Computed values

amorphous indium gallium zinc oxide with an atomic ratio of In:Ga:Zn = 3:1:2, O atom (neighbours Ga at 1.90 Å (which has 4 O), Zn at 2.06 Å (4 O), In at 2.10 Å (6 O), In at 2.45 Å (6 O); 3.74 Å from the defect) at interstitial H (charge -1; as H on metal; nearest metals Zn at 1.7 Å, In at 1.8 Å, In at 2.8 Å, In at 2.8 Å and Ga at 3.4 Å) by r2SCAN (remark: such values missed their lab check; a learned potential made the glass; usually not the lowest form at this charge) => ¹⁷O quadrupole coupling constant (C_Q) 3.28 MHz, electric field gradient asymmetry parameter 0.42
substitutional Br on the Si site 0.5 Å below the Si/Ti-terminated C54-TiSi2(131) surface, c > b > a cell setting, Br does not stay on the site when relaxed by RPBE on rescaled rev-vdW-DF2 geometries (remark: the same calculation in rev-vdW-DF2 missed its lab check on pure metals; metastable, as the impurity lies lower away from the site) => ΔE for host + HBr(g) → host with Br replacing one Si + ½ H2(g) + Si(s) 0.43 eV, segregation energy relative to the equivalent site 4.6 Å below the surface (negative if this site is favored) -1.97 eV
amorphous In-Ga oxide (In:Ga = 2:1), Ga atom (bonded to 5 O; 3.31 Å from the defect) at interstitial H (charge -1; as a hydroxyl; nearest metals In at 2.6 Å, In at 2.6 Å, In at 2.6 Å, Ga at 2.8 Å and In at 2.9 Å) by r2SCAN (remark: such values missed their lab check; a learned potential made the glass; it may ionize in a larger cell; metals trap two of the electrons, and in HSE06 such forms are almost never as stable as charge +1; the sign means little, as η is near 1) => C_Q(⁷¹Ga) 8.1 MHz, electric field gradient asymmetry parameter 0.98
GaN(10-10) passivated with one NH2 group per top-layer Ga and one H atom per top-layer N, reaction N-Ga(NMe2)2* + NH3 → N-Ga(NH2)(NMe2)* + HNMe2 (co-reactant's ligand exchange; following N-H* + Ga(NMe2)3 → N-Ga(NMe2)2* + HNMe2; the grafted Ga is bonded to one NH and one NH2 of the surface), 0.99 nm² supercell by r2SCAN+rVV10 (remark: this method missed its lab check on barriers; a higher saddle may lie on the way; the path ends above the lowest product, and the step's own rise may be far lower) => overall barrier Eb (biggest climb from any state to a downstream state, up to and including desorption) 1.51 eV
NbB2 in P6/mmm, hexagonal, hydrogen trapped by the niobium vacancy, H adjacent to 1 B by r2SCAN (remark: the real crystal is probably full of vacancies, unlike this ideal one; rough, from a coarse k-mesh) => relaxation volume -3.2 Å^3
clean (-111) facet of m-ZrO2, ligand transfer O* + COF2 → O-COF* + F*, which hands F to a top Zr atom (originally bonded to 6 O), 1.33 nm² surface cell by HSE06-D3(BJ)//r2SCAN+rVV10 (remark: not checked against measurements; a higher saddle may lie on the way; a lower path may exist; the ligand ends on another atom; the saddle covers only a later part of the step; the saddle covers only part of the step) => reverse reaction barrier 1.25 eV
Co segregated to the coincidence interface between Mo(110) and N-terminated wurtzite AlN(000-1), A = 0.84 nm² per solute, coincidence lattice of 6:5 surface meshes, azimuthal rotation 19.5°, AlN strained by 1.4% and -0.6% by RPBE (remark: the same calculation in r2SCAN missed its lab check; an idealized interface, with no sites tried inside the AlN; includes a transfer of charge that parted faces wouldn't have) => change in ideal work of separation per segregant atom, Rice-Wang thermodynamic model, segregant on the AlN fracture surface (negative if embrittling) -1.04 eV
Si0.5Ge0.5(100) bearing OH at the Si end and H at the Ge end of each dimer, zigzagging along the dimer row, band of the symmetric Mo-O stretch of O bonded to Mo (one mode per cell) at the reacting site after the step O-H* + MoO2Cl2 → O-MoO2Cl* + HCl, cell area 1.2 nm² by PBEsol (remark: not checked against measurements; one random arrangement of the alloy; the product may have lower forms) => infrared intensity I⊥ (per cell, field perpendicular to the surface plane) 8.6 km/mol
otherwise saturated H/Si(001)-(2×1) surface, reaction F* + H* → HF(g) (recombinative desorption) at facing atoms of two dimer rows (Si-F and Si-H), 2.36 nm² supercell by transition-state theory on HSE06-D3(BJ)//r2SCAN+rVV10 (remark: r2SCAN+rVV10 missed its lab check on barriers) => lg(k/s⁻¹) for passage through the transition state at 400 °C -10.8, lg(k/s⁻¹) for passage through the transition state at 600 °C -5.3, lg(k/s⁻¹) for passage through the transition state at 800 °C -1.8, lg(k/s⁻¹) for passage through the transition state at 1000 °C 0.7
unfunctionalized TiN(100), ordered monolayer of the alcohol C10H5F17O (R-OH → RO* + ½ H2, R = 1H,1H,2H,2H-perfluorodecyl), packing density 3.2 molecules/nm², 2 per supercell by optB88-vdW on rev-vdW-DF2 geometries (remark: this kind of calculation missed its lab check; such changes were mostly too negative; noisy by about 0.05 eV) => change in work function after coating (Δφ) 0.86 eV
V_O + 2 H near the m-HfO2(001)/a-SiO2 interface, 0.2 Å from interface 1, on the monoclinic HfO2 side by HSE06 (remark: one site in one model; a metastable level; the passivant doesn't stay bonded at the defect; a nearby site is lower; a lower state of another sort isn't counted; includes a wider rearrangement of the stack; this method missed its lab check) => height of the +3/+2 charge-state transition level above the valence band maximum of monoclinic HfO2 0.79 eV
α-cristobalite SiO2(101) with 2.4 OSiMe3 and 2.4 OH per nm², band of the symmetric Si-C stretch of CH3 bonded to Si (mixed with the symmetric Si-O stretch of O bonded to two Si; 4 modes per cell), 1.6 nm² cell by r2SCAN+rVV10 (remark: one of several forms of this termination; less sure, as it couples to atoms that were held) => contribution of the assigned motion to the band 71 %
Pd hopping along the coincidence-site interface of Cu(111) with Si-terminated cubic 3C-SiC(111), 13:9 lattice match, 13.9° rotation, strains of -1.4% and -1.4% in SiC by RPBE (remark: the same calculation in r2SCAN missed its lab check; an idealized interface) => [-101] diffusion activation energy, migration plus any defect formation 1.64 eV, [1-21] diffusion activation energy, migration plus any defect formation 1.64 eV, minimum activation energy over directions, referenced to bulk diffusion -0.19 eV, activation energy in the easiest direction minus the bulk value, plus the segregation energy -0.45 eV
amorphous SiO2 (OH/Si = 1/6, modeled as Si36O75H6), reaction Si-OH + HBr → Si-Br + H2O of one molecule with one Si-OH bond, one typical bond, r(Si–O) = 1.61 Å, CN(attacked Si) = 4 O, CN(leaving O) = 1 H + 1 Si, θ at O = 121° relative to the bond by PBE0-D3(BJ) on r2SCAN+rVV10 geometries (remark: barely checked against measurements; the glass is a bond-switching model; probably about 0.2 eV too low, to judge by coupled cluster on molecules; the highest of 2 saddles; includes a lasting rearrangement of the glass; a higher saddle may lie on the way) => ΔE‡ (relative to the separated gas molecule and glass) 0.95 eV
polar orthorhombic (Pca21) ZrO2 with Ca on 6.25% of the cation sites and Mo on 6.25% of the cation sites, stress-free, one quasi-random Zr28Ca2Mo2O64 cell, single domain, axis 1 the long one and 3 along the polarization as counted from fluorite by PBEsol (remark: not checked against measurements) => C44 74 GPa, C55 72 GPa, C66 106 GPa
monatomic hydrogen adsorbed on the Si-terminated (112) facet of tetragonal-phase WSi2 after adsorption of 16.9 fluorine atoms per square nanometer, surface cell area 1.24 nm² by rev-vdW-DF2 (remark: this method missed its lab check on clean surfaces; the surface itself rearranges; the layer rearranges into a lower form than its reference; the layer has a lower arrangement that the search missed; may include a further rebuilding of the surface) => formation energy referenced to gas-phase H2 -0.31 eV, shift in adsorption energy vs. the clean surface (positive if weaker) 0.26 eV
the reaction HCHO* → CH2* + O* on Ir(111) precovered with 1.9 (MeCp) per nm², 1.61 nm² cell by r2SCAN+rVV10//rev-vdW-DF2 (remark: the same calculation in rev-vdW-DF2 missed its lab check on clean surfaces' barriers; an adsorbed state may be short-lived) => reverse activation energy relative to the separately adsorbed products 1.27 eV
B4 ZnO, pair made of aluminum at the zinc position and silver at the zinc position, charge +1, spin 1/2, about C1 symmetry, nucleus: Ag with 4 O at 2.10 to 2.40 Å, part of the defect and with the most spin by DD-PBE0 on HSE06 geometries (remark: transition-metal guests' couplings missed their lab check; the orbital term is left out, and may be large) => a_iso(¹⁰⁷Ag) 106 MHz, silver-107 anisotropic hyperfine interaction parameter b (with A∥ = a + 2b) 27.2 MHz
(CH3)3CNH2 adsorbate on molybdenum (110) with ethylbenzene preadsorbed at an areal density of 1.7 nm⁻², 1.75 nm² cell, PhEt: ethylbenzene by r2SCAN+rVV10//rev-vdW-DF2 (remark: the same calculation in rev-vdW-DF2 missed its lab check on clean surfaces; the search may have missed a lower arrangement of the layer) => chemisorption or physisorption energy (negative if bound) -1.19 eV
monoclinic HfO2, pair made of the hydrogen interstitial and calcium at the hafnium position, ground-state configuration in each charge state by DD-r2SCAN (remark: the pair may not be bound; not checked against measurements) => lowest eigenvalue of the elastic dipole tensor in charge state -3, with the Fermi level at the VBM (positive for lattice expansion) 10.1 eV, middle eigenvalue of the elastic dipole tensor, charge state -3, EF at the valence band maximum (positive for lattice expansion) 15.2 eV, P1 in the -3 charge state for EF = Ev (elastic dipole principal values ordered P1 ≥ P2 ≥ P3, positive for dilatation of the crystal) 26.1 eV
reaction Ru(acac)3* → Ru(acac)2* + acac* on Al-terminated RuAl(100) precovered with 1.9 CH3CH(CH2)CH3 per nm², 1.61 nm² cell, acac: acetylacetonate by harmonic transition-state theory on optB88-vdW//rev-vdW-DF2 (remark: the same calculation in rev-vdW-DF2 missed its lab check on clean surfaces' barriers; a lower path may have been missed; no saddle, and the path may rise further; may be too fast, as any rise to the separated fragments isn't counted) => log10 of the forward rate coefficient in s⁻¹ at 200 °C 4.3, log10 of the forward rate coefficient in s⁻¹ at 300 °C 5.9, log10 of the forward rate coefficient in s⁻¹ at 400 °C 7.1
gaseous P(NMe2)2, name: bis(dimethylamido)phosphorus by binary-encounter-Bethe (BEB) theory on G0W0 levels//ωB97X-D3(BJ) (remark: not checked against measurements) => total EI cross section (8 eV) 0.353 Å², total EI cross section (10 eV) 1.06 Å², total EI cross section (12 eV) 2.08 Å², total EI cross section (15 eV) 4.11 Å², total EI cross section (20 eV) 8.71 Å², total EI cross section (30 eV) 15.3 Å²
gaseous SiMe3(NiPr2), name: (diisopropylamino)trimethylsilane by G0W0@ωB97X-D3(BJ)//ωB97X-D3(BJ) => IE of occupied level 1, numbered from the top with degenerate levels merged 8.0 eV, IE of occupied level 2, numbered from the top with degenerate levels merged 10.7 eV, IE of occupied level 3, numbered from the top with degenerate levels merged 11.0 eV, IE of occupied level 4, numbered from the top with degenerate levels merged 11.7 eV, IE of occupied level 5, numbered from the top with degenerate levels merged 12.0 eV, IE of occupied level 6, numbered from the top with degenerate levels merged 12.6 eV
reaction 151/5 CuAl(s) + Cu(hfac)(cod)(g) → 52/15 Cu9Al4(s) + 2/3 Al2O3(s) + 13/4 Al4C3(s) + 2 AlF3(s) + 13/4 CH4(g), cod: 1,5-cyclooctadiene, hfac: hexafluoroacetylacetonate by RPBE//rev-vdW-DF2 (remark: this method missed its lab check, putting depositions too far uphill) => reaction energy (electronic) -22.16 eV, free energy change of the reaction at 200 °C, 1 bar of each gas -23.22 eV, free energy change of the reaction at 300 °C, 1 bar of each gas -23.32 eV, free energy change of the reaction at 400 °C, 1 bar of each gas -23.45 eV